At the HSE06 level, a neutral zinc antisite on the nitrogen site (Zn_N) (next to 4 Li, 3 Mg and 1 Zn) in Li₂MgZnN₂ (lithium magnesium zinc nitride) (space group No. 160) (24-atom cell, μi = μi(pure element)) (remark: doubtful: it includes the strain energy of another functional's geometry) shows a ΔEf of 7.67 eV.
At the HSE06 level, the (001) surface of VMo11 (space group Immm) (13.2 Å film) (remark: doubtful: it includes the strain energy of another functional's geometry) shows a surface formation energy of 3.21 J m⁻².
At the r2SCAN level, intermetallic W₄IrRh₃Ni₁₆ (space group No. 215) shows an enthalpy of formation of -0.06 eV/atom.
At the PBEsol level, a (112̄0) slab of Cd₄HgS₄Se (space group No. 160) (film thickness 6.2 Å) shows an ionization potential (IP) of 5.73 eV.
According to r2SCAN, BeHg2S3 (space group Cmc21) has an average volume per atom of 21.4 Å^3/atom.
At the LDA level, vanadium on the molybdenum site (next to 1 S, 2 Se and 3 Te) in Mo₃S₂SeTe₃ (space group No. 8) (site fraction 1/15) shows a computed largest gap near EF of 0.594 eV and a computed energy of the lowest unoccupied state relative to the highest occupied state of 0.000 eV.
According to r2SCAN, Hf₄NbMoC₆ (hafnium niobium molybdenum carbide) (space group No. 38) has a ρ_calc of 11.41 g/cm^3, a ⟨dNN⟩ of 2.247 Å, a lattice constant a of 5.311 Å, a b of 9.614 Å, a c lattice constant of 5.556 Å and a mean bond length at the C site for 6-fold coordination of 2.279 Å.
According to r2SCAN, a (112̄0) slab of CuHfNS (space group No. 166) (film thickness 5.4 Å) has a surface formation energy of 1.28 J m⁻².
At the PBEsol level, intermetallic BaSrZn₂Sn₂ (space group No. 164) shows an average volume per atom of 28.7 Å^3/atom.
At the PBEsol level, intermetallic Fe₂Co₂Ni (space group No. 160) shows a net magnetic moment μ of 1.73 μ_B/atom.
At the HSE06+D3(BJ) level, tellurium on the selenium site (Te_Se) (site 3 of 4) in TaMo₃S₄Se₄ (space group No. 1) (site fraction 1/8) (remark: doubtful: it includes the strain energy of another functional's geometry) shows a substitution energy E_sub of 0.67 eV.
According to PBEsol+DMFT, Ag2MnCr2S6 (space group C2/m) has a computed band gap of 1.07 eV.
According to TM, Hf₃Zr₂N₅ (hafnium zirconium nitride) (space group No. 8) has a density of electronic states g(E) within roughly 0.4 eV on either side of the Fermi level of 0.343 states/eV per atom.
According to r2SCAN+rVV10, a neutral vacancy on the nickel sublattice (V_Ni) (next to 2 Ge and 10 Ni) in Ni₈Ge (nickel germanide) (space group No. 139) (27-atom supercell) (remark: doubtful: the average over energy may be far from the value at the Fermi level itself, and can even change the other way) has a near-EF spin polarization of -58.48 %.
According to HSE06, a (112̄0) slab of CaAuSb (calcium gold antimonide) (space group No. 186) (film thickness 4.6 Å) has an ionization potential (IP) of 3.84 eV.
According to HSE06, ZrPd2Cu (space group I4/mmm) (remark: doubtful: it includes the strain energy of another functional's geometry) has an enthalpy of formation of -0.74 eV/atom.
At the LDA level, a (110) slab of Ag₄TeSe₅ (space group No. 87) (film thickness 18.5 Å) shows a work function of 5.16 eV.
According to r2SCAN+D3(BJ), a neutral zinc antisite on the silicon site (Zn_Si) in Nb₄ZnSi (niobium zinc silicide) (space group No. 124) (24-atom supercell) has a density of electronic states g(E) within roughly 0.4 eV on either side of the Fermi level of 0.647 states/eV per atom.
At the HSE06 level, a (110) slab of intermetallic Sc₂Ag₃Ga₂ (space group No. 65) (film thickness 12.0 Å) shows a computed band gap of 0.00 eV.
According to r2SCAN, V6IrAu (space group Pm-3) has a density of electronic states g(E) within roughly 0.4 eV on either side of the Fermi level of 1.016 states/eV per atom.
At the HSE06 level, K₂Na₂SeTe (space group No. 99) shows a lattice constant a of 4.897 Å and a c lattice constant of 8.035 Å.
At the r2SCAN level, magnesium on the lead site (Mg_Pb) in pyrite-type lead(IV) oxide (Mg doping level: 12.5%) shows a lattice constant a of 5.336 Å, an average distance from the impurity site to the 6 nearest atoms of 2.136 Å and a volume change per atom of -1.705 %.
According to PBEsol, a (112̄0) slab of BaMg₂Zn₂Ge₂ (barium magnesium zinc germanide) (space group No. 166) (film thickness 4.5 Å) has a CBM depth below vacuum of 3.26 eV.
At the HSE06 level, a neutral vacancy on the antimony sublattice (V_Sb) (8-fold site) in RbMg₄Sb₃ (rubidium magnesium antimonide) (space group No. 123) (32-atom cell, μi = μi(pure element)) (remark: doubtful: it includes the strain energy of another functional's geometry) shows a ΔEf of 3.34 eV.